Compound; Space group; Case; Theory; Computed band gap [eV]; experiment
Mg₃O₈Ta₂; R3̄m, no. 166; -; HSE06; 6.0; -
L12 MnNi₃; Pm3̄m, no. 221; +1.6% biaxial strain parallel to (001), zero out-of-plane strain; optB88-vdW; 0.0; unstrained MnNi3 (ordered fcc, Pm-3m): band gap 0 eV (metallic, no gap)
MgRh₂Si; Fm3̄m, no. 225; -; HSE06; 0.0; -
Br₂Cl₄Cs₂Po; I4/mmm, no. 139; -; rMS-RPBEl; 3.4; -
BiLaO₂Se; P2₁/m, no. 11; ε_[001] = -3%, uniaxial; DD-r2SCANH; 3.5; -
InHBr; Immm; -; PBEsol; 1.4; -
AsBi₄Ga₃In₂; R3m, no. 160; at the lattice parameters of In₂Ga₃AsSb₄; MGGAC; 0.0; -
Ag₂SSe₃SiZn; Cm, no. 8; -; r2SCAN+SOC; 1.0; -
O₃Y₂; P6₃/mmc, no. 194; -; HSE06; 5.0; O3Y2 (Ia-3): band gap 5.6 eV (approximate)
BeZnS2; R3m; -0.8% biaxial strain in the (0001) plane; HSE06; 3.8; -
wurtzite BeO; P6₃mc, no. 186; +2% (101̄0) biaxial strain; r2SCAN+D3(BJ); 8.2; "unstrained BeO (P63mc): band gap 10.59 eV (ground-state structure, not zinc-blende; at Γ)"
Cl₆CsSbZn; P312, no. 149; -; HSE06; 4.2; -
Co₂Ge₂TiZn; P3̄m1, no. 164; at the lattice parameters of ScCo₂ZnGe₂; HSE06; 0.0; -
H₂ILa; P3̄m1, no. 164; shear strain of +1.8% between the [112̄0] and [0001] directions; LDA; 1.9; -
ordered Sn₀.₂₅Ge₀.₇₅; R3̄m, no. 166; +3% strain along the [112̄0] axis, no transverse cell relaxation; HSE12; 0.0; -
Ga; Cmcm, no. 63; at 9 GPa; HSE06; 0.0; Ga (Cmce) at ambient pressure: band gap 0 eV (a metal, no gap)